r2SCAN predicts that In12Sn3Bi (space group P4/mmm) has an ε2^inter(3 eV) of 6.7 and an ε2^inter(5 eV) of 1.4. r2SCAN predicts that SrCaCuGe2Si (space group Fmmm) has a density of electronic states at εF of 0.16 per eV per atom. r2SCAN+rVV10 predicts that InZrSe2 (space group C2/m) has a density of electronic states at εF of 0.48 per eV per atom. r2SCAN gives Pd2AuSn4 intermetallic (space group C2/m) a hyperbolic bandwidth of 0.00 eV and an average interband dielectric loss factor ε″ over the 800–2500 nm band of 42. r2SCAN+rVV10 gives orthorhombic SiP (space group Cmc21) a conduction-band effective mass along b of 0.41 m_e, an electron effective mass me* along the a direction of 0.44 m_e and an electron effective mass me* along the c direction of 0.96 m_e. r2SCAN+rVV10 predicts that KOs2O8 (potassium osmium oxide) (space group P-1) has a formation energy of -1.22 eV atom⁻¹. r2SCAN gives NaLi3Np2Se6 (sodium lithium neptunium selenide) (space group C2/m) a valence-band separation Ev1 − Ev2 within the VBM spin channel of 0.00 eV. r2SCAN+U shifted to the HSE06 gap gives Fe3O8Te (space group P2) a n at 589 nm along the indicatrix axis 7° from the crystallographic c axis of 1.73, an index of refraction for b-polarized light (589 nm) of 2.21 and a refractive index at 589 nm nearly parallel to a* of 2.60.